Ge(100)-(2×1), with one H on each dimer atom, Hf atom (in C6H18HfN3; bonded to 3 N, and to Ge of the surface) of the adsorbed product of the step Ge-H* + Hf(NMe2)4 → Ge-Hf(NMe2)3* + HNMe2, coverage 0.78 per nm² by r2SCAN+rVV10 (remark: the product may have lower forms) → Hf-N bond distance 2.00 Å, bond length between adsorbate Hf and surface Ge 2.78 Å, z coordinate relative to the highest non-hydrogen atom of the slab without adsorbate 2.9 Å